r²SCAN run on tetragonal Sc2MoGa5(100) surface (I4mm, No. 107), 12.3 Å thick film finished: electronic density of states near the Fermi level (within about 0.2 eV) = 0.505 states/eV per atom
HISS run on hexagonal La3Pt2CuIn3(10-10) surface (P-62m, No. 189), 13.3 Å thick film finished: electronic density of states near the Fermi level (within about 0.2 eV) = 0.539 states/eV per atom
r2SCAN+D3(BJ) run on NbVB (I4/mmm), (001) surface, 19.5 Å film finished: electronic density of states near the Fermi level (within about 0.2 eV) = 0.643 states/eV per atom
r²SCAN run on tetragonal LaScP(100) surface (I4/mmm, No. 139), 4.2 Å thick film finished: electronic density of states near the Fermi level (within about 0.2 eV) = 1.419 states/eV per atom
r²SCAN run on tetragonal Ca3ZrPd4(110) surface (P4/mmm, No. 123), 7.2 Å thick film (remark: doubtful) finished: electronic density of states near the Fermi level (within about 0.2 eV) = 0.488 states/eV per atom
HSE run on Ca2CuO2Cl2 (I4/mmm), (100) surface, 5.7 Å film finished: electronic density of states near the Fermi level (within about 0.2 eV) = 0.065 states/eV per atom
SCAN+rVV10 run on tetragonal CaLaS2 (P4/mmm, No. 123) finished: electronic density of states near the Fermi level (within about 0.2 eV) = 0.300 states/eV per atom, mean carrier speed at the Fermi energy = 7.663 10⁵ m/s
HSE run on AgIn4 (I4/mmm), (110) surface, 7.0 Å film (remark: doubtful) finished: electronic density of states near the Fermi level (within about 0.2 eV) = 0.348 states/eV per atom
r²SCAN run on orthorhombic Cu2InSn(001) surface (Pmmn, No. 59), 14.2 Å thick film finished: electronic density of states near the Fermi level (within about 0.2 eV) = 0.360 states/eV per atom
GGA-PBEsol run on monoclinic CaIn3Bi2(001) surface (C2/c, No. 15), 17.9 Å thick film (remark: doubtful: the cells may differ in a second way, such as a distortion that only some of them made, so their differences needn't come from the stated change) finished: electronic density of states near the Fermi level (within about 0.2 eV) = 0.468 states/eV per atom
v2-sregTM run on Ti6ZnTe2 (P-62m), (10-10) surface, 18.3 Å film finished: electronic density of states near the Fermi level (within about 0.2 eV) = 1.038 states/eV per atom
r²SCAN run on triclinic ordered TiTa0.5Nb1.5(010) surface (P-1, No. 2), 5.3 Å thick film finished: electronic density of states near the Fermi level (within about 0.2 eV) = 1.639 states/eV per atom
OFR2 run on tetragonal Mg8Bi (I4/mmm, No. 139) finished: electronic density of states near the Fermi level (within about 0.2 eV) = 0.408 states/eV per atom
DFT-LDA run on orthorhombic V5Co(010) surface (Cmmm, No. 65), 12.2 Å thick film finished: electronic density of states near the Fermi level (within about 0.2 eV) = 1.357 states/eV per atom
HSE run on tetragonal SrPt2GaAl(100) surface (I-4m2, No. 119), 4.2 Å thick film (remark: doubtful) finished: electronic density of states near the Fermi level (within about 0.2 eV) = 0.500 states/eV per atom
MS1 run on cubic MgHfIr2(110) surface (Fm-3m, No. 225), 8.9 Å thick film (remark: doubtful) finished: electronic density of states near the Fermi level (within about 0.2 eV) = 0.423 states/eV per atom